First-principles data

a-InGaZnO₄ model prepared by cooling at 270 K/ps, In atom (bonded to 5 O; 3.11 Å from the defect) at interstitial H (charge +1; as a hydroxyl; nearest metals Zn at 2.5 Å, In at 2.8 Å, In at 2.8 Å, Ga at 3.0 Å and In at 3.1 Å) by HSE06 on r²SCAN geometries (remark: such values missed their lab check, which had only other elements; a learned potential made the glass) → ¹¹⁵In C_Q 183 MHz
pristine α-Al₂O₃(0001), surface Al atom (bonded to 5 O; 1.2 Å below the adsorbate-free surface's top heavy atom) beside reacted SiI4 (split into I3Si (on Al and O) and I (on Al)), at a coverage of 0.73/nm² by HSE06 ΔSCF on r²SCAN+rVV10 geometries (remark: its lab check passed, but had no case like this; other products may be lower) → aluminum 2p3/2 core-electron binding energy shift (ΔCEBE) from the same level in the substrate -0.15 eV
dissociation of adsorbed cyclo[CH(CH₂CH₃)CH₂CH₂CH₂CH₂] into cyclo[C(CH₂CH₃)CH₂CH₂CH₂CH₂]* and H* on Al/Co-terminated CoAl(110) by RPBE//rev-vdW-DF2 (remark: the reactant is unbound in this method, so this means little) → E_TS − E_IS, with the adsorbed reactant as initial state 1.31 eV
reaction Ni(EtCp)2* → Ni(cyclo[C(CHCH3)CHCHCHCH])(EtCp)* + H* on Si-terminated NiSi2(111) by r²SCAN+rVV10//rev-vdW-DF2 (remark: the same calculation in rev-vdW-DF2 missed its lab check) → E_TS − E_IS, with the adsorbed reactant as initial state 0.68 eV, E_TS relative to the gas-phase reactant -0.78 eV
a-InGaZnO (In:Ga:Zn = 1:1:2), In atom (with a share of the trapped electrons; neighbours O at 2.14, 2.20, 2.31 and 2.34 Å; nearest metal Zn at 2.75 Å; 1.69 Å from the defect) at an O vacancy holding one H (charge -1; as H on metal; the missing O was bonded to 2 In and 2 Zn; nearest metals In at 1.7 Å, Zn at 1.9 Å, Zn at 2.0 Å, Zn at 2.6 Å and Zn at 3.3 Å) by HSE06 on r²SCAN geometries (remark: such values missed their lab check, which had only other elements; a learned potential made the glass; it may ionize in a larger cell; metals trap two of the electrons, and in HSE06 such forms are almost never as stable as charge +1; includes a lasting rearrangement of the glass; the sign means little, as η is near 1) → ¹¹⁵In C_Q -164 MHz, electric field gradient asymmetry parameter 0.94
Al₇BN₈ in Cm, H(N) center, chemically ordered alloy, host site 2a with 1 B/3 Al coordination, d_avg = 1.83 Å by hybrid DFT (HSE06) (remark: a charge may not be stable; the carriers may be the host's own) → ZPL position for hole capture by a center of charge -1 4.60 eV, Franck–Condon shift for hole capture at charge -1 0.80 eV, ⟨ħω⟩ (h⁺ capture, initial q = -1) 85 meV, lower bound to the Huang-Rhys S factor for hole capture at a centre in charge state -1 9.3, classical barrier ΔE_b for non-radiative hole capture in the -1 charge state 4.53 eV, photoluminescence peak energy for radiative recombination of a valence-band hole with the defect in charge state -1 3.80 eV
a-InGaZnO (In:Ga:Zn = 1:4:1), O atom (bonded to 1 In and 2 Ga; 2.41 Å from the defect) at interstitial H (charge +1; as a hydroxyl; nearest metals Ga at 2.5 Å, In at 2.7 Å, Ga at 2.8 Å, In at 3.1 Å and Ga at 3.2 Å) by LAK on r²SCAN geometries (remark: such values missed their lab check; a learned potential made the glass) → nuclear quadrupole coupling constant C_Q of ¹⁷O 3.67 MHz
a-InGaZnO (In:Ga:Zn = 4:2:3), In atom (neighbours O at 2.07, 2.09, 2.16 and 2.39 Å; H at 1.82 Å; nearest metal Zn at 3.03 Å; 1.82 Å from the defect) at interstitial H (charge -1; as H on metal; nearest metals In at 1.8 Å, Ga at 2.3 Å, Ga at 2.7 Å, Zn at 2.8 Å and Zn at 3.0 Å) by DFT (r2SCAN) (remark: such values missed their lab check, which had only other elements; a learned potential made the glass; usually not the lowest form at this charge) → ¹¹⁵In C_Q 244 MHz, electric field gradient asymmetry parameter 0.22
low quartz (SiO₂), Fe(Si) center, charge -2, spin 2, about C2 symmetry, nucleus: Si with 4 O at 1.55 to 1.65 Å, 3.14 Å from the atom with the most spin, mean of 2 alike by PBEsol on HSE06 geometries (remark: the isotropic part lacks core polarization) → ²⁹Si a_iso -6.15 MHz, anisotropic HF interaction constant b for ²⁹Si (defined by A∥ = a + 2b) -0.45 MHz
silicon-rich hydrogenated amorphous silicon nitride (SiN:H) with 13% H (modelled as Si52N56H16), reaction Si-N + H2O → Si-OH + H-N of one molecule with one Si-N bond, at one 1.81 Å bond picked for a low product, with the attacked Si bonded to 1 H, 2 N and 1 Si, and the leaving N to 3 Si at angles of 107° and 133° to the bond, in the product by r²SCAN+rVV10 (remark: the glass is a bond-switching model) → net Bader charge of the silicon atom under attack 2.34 e, partial charge (Bader) on the leaving N -1.97 e, net Bader charge on the reacting molecule's O -1.44 e, Bader charge q(H) of the transferred atom 0.44 e
Mo atom inserted into amorphous Si₄O₅N₂, charge q = +2, E_F − E_VBM = E_g/2, mean of the per-cell minimum-energy sites by HSE06 on r²SCAN geometries (remark: not checked against measurements; a learned potential made the glass) → E_sol (ref. free Mo atom) -1.13 eV
2H-MoTe₂, Clᵢ center by hybrid DFT (HSE06) (remark: a lower state may be missing; this method missed its lab check) → q_max (stable charge states) 1 e, lower end of the stable charge-state range -1 e